Compound	Space group	Case	Theory	Remark	Result
ZnInGaO4 (indium gallium zinc oxide)	#160	Na_In	r²SCAN with HSE06 band edges + a polaron self-interaction correction	-	ZPL position for electron capture by a center of charge -1 1.94 eV; E_rel (e⁻ capture at q = -1) 0.80 eV; mean phonon energy Eph for capture of an electron by the -1 charge state 56 meV; lower-bound Huang-Rhys factor for capture of an electron by the defect with charge -1 14.1; configuration-coordinate crossing-point barrier for electron capture by the -1 charge state 0.41 eV; 300 K emission peak width (FWHM) for capture of a CBM electron by the -1 charge state 0.56 eV
gas-phase ion-pair formation e⁻ + AuMe2 → AuMe⁺ + CH3⁻ + e⁻	-	-	B2GP-PLYP-D3(BJ)//ωB97X-D3(BJ)	not checked against measurements	0 K thermochemical threshold energy 10.56 eV
rutile TiO2 with 2 Y for Ti and 1 O vacancy in 12 formula units	-	lowest arrangement found, stress-free, space group Pm, the ideal rutile cell's axes a ≤ b, single domain at 0 K and fixed strain	GGA-PBEsol	the same calculation in r2SCAN+rVV10 missed its lab check; the rutile cell can't hold a distortion that may lower it; a very soft mode makes the permittivity uncertain along one axis; functionals disagree on whether it's polar; the soft mode is very sensitive to the pseudopotentials; the cell is polar, so this may be a frozen ferroelectric's response; its symmetry isn't settled; undoped rutile TiO2 comes out much too soft	lower bound on the mean static permittivity 56; lower bound on the static permittivity along a 62; lower bound on the static permittivity along b 62; static permittivity parallel to the c axis 47.1
aqueous cleavage of the Ge-Ge bond of Ge(GeH3)(OH)2-GeH3 (a cluster model of germanium) by HF with acetic acid	-	associative reaction path, 1 M etchant as a preformed complex, 3 added explicit waters	LC-ωPBE-D3(BJ)/SMD//B3LYP-D4	this method missed its lab check; ωB97M-V's barriers for Ge and SiGe are far above those from measured etch rates	ΔG‡(25 °C, largest rise from reactants or any earlier minimum) 143.1 kJ/mol; log10 of the per-bond transition state theory rate in s⁻¹ at 25 °C with 1 M preformed etchant complex -12.3
isolated HfO2(110) slab of 5 cation layers cleaved from the bulk polar orthorhombic Pmn21 phase	-	lattice allowed to relax in the film plane, areas evaluated as cut, nothing adsorbed, axes of the 3.4 × 5.1 × 3.8 Å cell	LDA on r²SCAN+rVV10 geometries	not checked against measurements; the film left that phase as it relaxed, and what it became depends on the search	surface excess energy per unit area relative to the parent crystal, averaged over both sides 1.217 J/m²; E_rel (reference: bulk monoclinic P21/c) 455.3 meV per cation; magnitude of the vacuum-level offset between the two faces 0.00 eV
gas-phase dissociative ionization e⁻ + In(NMe2)3 → In(NMe2)2⁺ + NMe2 + 2 e⁻	-	-	PBE0-D3(BJ)//ωB97X-D3(BJ)	not checked against measurements; a ground state's spin is unsure	0 K thermochemical threshold energy 8.54 eV
Si3N4 glass	-	reaction Si-N + HF → Si-F + H-N of one molecule with one Si-N bond, scission of a representative 1.75 Å bond, with 4 N around the attacked silicon and 3 Si around the leaving nitrogen, whose other bonds lie 113° and 123° from it	r²SCAN+rVV10	this method missed its lab check on reaction energies; a learned potential made the glass; other bonds change too; the molecule splits at another bond first; the attacked bond doesn't fully break	energy of the product minus that of the free molecule plus the empty glass -0.17 eV
amorphous InZnO_x (In/Zn = 1/1)	-	O atom (bonded to 3 In and 1 Zn; 2.96 Å from the defect) at an O vacancy holding two H (charge +2; as one H on metal and a hydroxyl; the missing O was bonded to 3 In and 1 Zn; nearest metals Zn at 1.9 Å, In at 2.2 Å, In at 2.2 Å, In at 2.7 Å and Zn at 3.3 Å)	HSE06 on r²SCAN geometries	such values missed their lab check; a learned potential made the glass; the structure isn't a minimum in HSE06	¹⁷O C_Q -2.66 MHz
Ge-site-doped SiGe (F-43m) with 8.7×10²⁰ C atoms per cm³ (3.7% of that sublattice)	-	ordered alloy, periodically repeated neutral dopants, lattice constants fixed at the undoped r2SCAN values, no SOC	HSE06 on r²SCAN geometries	not checked against measurements	ΔEV on doping (host-core aligned) -0.009 eV; spectral weight PKm(k) of the valence band edge state 96 %; C-projected weight of the valence-band edge 1.1 %; change in CBM energy due to doping, with the host atom cores as reference -0.049 eV; spectral weight PKm(k) of the conduction band edge state 89 %; C contribution to the conduction band minimum 2.9 %
reaction Rh(acac)(cod)* + O* → Rh(cyclo[CCH2CH2CHCHCH2CH2CH])(acac)* + OH* on Rh(211)	-	acac: acetylacetonate, cod: 1,5-cyclooctadiene	rev-vdW-DF2	-	breaking C-H bond distance at the TS 1.29 Å; TS H···O distance (bond formation) 1.41 Å; modulus of the imaginary harmonic frequency of the transition structure on a rigid slab 1336 1/cm; net adsorbate charge at the transition state from Bader analysis -0.69 e; zero-point energy contribution to the forward activation barrier -0.13 eV
CH4 on the diamond (100) (2×1) reconstructed surface with each dimer atom capped by one H	-	0.99 intact molecules per nm²	r²SCAN+rVV10	not checked against measurements	binding energy to the surface (negative if bound) -0.11 eV
NiSi(010) (clean surface, Pnma indexing, b = shortest axis)	-	surface Ni atom (bonded to 4 Si, and to Mo of the adsorbate; 0.1 Å below the adsorbate-free surface's top heavy atom) beside reacted MoF6 (split into F4Mo (on Ni and Si) and 2 × F (on Si)), adsorbate coverage of 0.89 per nm²	PBEsol ΔSCF on r²SCAN+rVV10 geometries	its lab check passed, but had no case like this; the thin slab distorts; the surface is metastable, as it has a lower form; its calibration, in a metal, may not carry over; other products may be lower	binding energy Eb of the nickel 2p3/2 level with respect to the Fermi energy after calibration to one experimental line 852.85 eV
dissociative electron capture by Al(OH)2 in the gas phase giving Al(OH) + OH⁻	-	-	CCSD(T)//ωB97X-D3(BJ)	not checked against measurements	0 K thermochemical threshold energy 1.58 eV
gas-phase reaction GaH2(NEt2) → GaH(NEt2) + H	-	-	CCSD(T)//PBE0-D3(BJ)	not checked against measurements	bond-breaking enthalpy at 298 K 347.0 kJ/mol
Sc-substituted wurtzite AlN (50% of all cation sites) with substitution limited to every second c-plane cation layer	-	Al24Sc24N48 periodic cell, no epitaxial constraint, relaxed lattice	r²SCAN+rVV10	-	mass density ρ 3.377 g/cm3; effective polar phonon frequency perpendicular to c 581 1/cm; effective polar phonon frequency parallel to c 508 1/cm
Mo atom adsorbed on the (211) surface of bcc Mo	-	unreconstructed surface	RPBE	the same calculation in r2SCAN missed its lab check	migration barrier parallel to [-111] 0.61 eV; diffusion activation energy (formation + migration) along [-111] 1.53 eV; migration energy perpendicular to [-111] 1.14 eV; total diffusion barrier perpendicular to [-111] (formation energy plus migration barrier) 2.06 eV
amorphous-phase SiO2, θ(F) = 4.1 nm⁻²	-	ligand transfer F* + Al(CH3)3 → CH3* + AlF(CH3)2, which hands CH3 to a top Si atom (originally bonded to 3 O and 1 F), surface unit cell of 1.45 nm²	HSE06-D3(BJ)//r²SCAN+rVV10	not checked against measurements; one patch of a glass that a learned potential made	adsorption energy before reaction (negative if bound) -0.67 eV; reaction energy from the separated reactants to the separated products -0.72 eV; reaction energy from the separated reactants to the adsorbed products, before desorption -1.41 eV; energy to desorb the gaseous product 0.69 eV
SiClI3 on the mixed cobalt/silicon-terminated CoSi (100) surface	-	-	optB88-vdW//rev-vdW-DF2	the same calculation in rev-vdW-DF2 missed its lab check on binding energies; an adsorbate has partly split	harmonic ΔG_ads at 200 °C, 10 Pa -1.57 eV; harmonic ΔG_ads at 300 °C, 10 Pa -1.30 eV; harmonic ΔG_ads at 400 °C, 10 Pa -1.04 eV
β-Ga2O3 (C2/m) with Sc on 8.33% of the Ga sites (3.2×10²¹ cm⁻³)	-	periodic array of neutral dopants, site beside 6 O, at the undoped r2SCAN lattice, no spin-orbit coupling	LAK on r²SCAN geometries	not checked against measurements	mean position above Ev of the Sc d level in the conduction band 6.13 eV; onset of the Sc d band within the conduction band, measured from the valence band top 5.70 eV; high-energy edge of the scandium d level in the conduction band, measured from the top of the valence band 6.58 eV; electron filling of the scandium d level resonant with the conduction band 0.0 %; projection of the conduction-band Sc d level onto the Sc atom 76 %
adsorbed iridium cluster of 6 atoms on clean α-MoO3(010)	-	lowest-energy structure found, unreacted with the surface	r²SCAN+rVV10	this method missed its lab check; rests on an intact structure that is metastable against reacting with the surface	fragmentation energy into adsorbed clusters of 4 and 2 atoms 1.90 eV
homoepitaxial Cu cluster of 5 atoms on Cu(111)	-	most stable structure that is 3D or stands on the surface	r²SCAN+rVV10	-	minimum Cu-Cu interatomic distance in the cluster 2.39 Å; shortest interatomic distance to Cu in the surface 2.38 Å; overall charge state of the cluster from Bader charge analysis 0.07 e; net Hirshfeld spin moment of the cluster 0.0 μ_B; cluster–support adhesion energy, E_adh (gas-phase cluster fixed in the adsorbed geometry as reference, positive for binding) 8.46 eV
ZrO2 with the monoclinic P21/c structure, Sc acceptors on 6.25% of the cation sublattice, O-site vacancies (1.56%) providing charge compensation	-	on a (001) polar-phase template at +2% epitaxial strain, in its own energetically favored orientation, one Zr30Sc2O63 quasirandom configuration	HSE06 on r²SCAN+rVV10 geometries	not checked against measurements	ΔE vs. polar Pca21 film -99.0 meV per formula unit
a-In–Ga–Zn–O with cation ratio In:Ga:Zn = 2:1:1	-	O atom (bonded to 2 In, 1 Ga and 1 Zn; 3.19 Å from the defect) at an O vacancy (charge +2; the missing O was bonded to 2 In and 2 Zn; nearest metals Zn at 2.2 Å, Zn at 2.4 Å, In at 2.5 Å, In at 2.7 Å and Ga at 2.9 Å)	r²SCAN	such values missed their lab check; a learned potential made the glass; includes a lasting rearrangement of the glass	¹⁷O C_Q 3.90 MHz; EFG asymmetry parameter η 0.49
Pca21-phase ZrO2 with calcium on 3.12% of its cation sites, 1.56% of its O sites vacant to compensate and a further 1.56% vacant without compensation	-	mechanically free, single SQS configuration Zr31CaO62, uniform polarization flip, spacer layers turn polar and polar layers turn into spacers	r²SCAN	the same calculation in r2SCAN+rVV10 missed its lab check; real films switch at far lower fields	intrinsic switching field from the maximum slope of the energy path, forward 7.8 MV/cm; intrinsic Ec from the steepest slope of the path (backward) 4.5 MV/cm